Simulation summary

Formula  Space group  Functional  PBE0 band gap [eV]
BeClF  P212121  PBE0  8.94
MnNaCl3  R-3  PBE0  6.11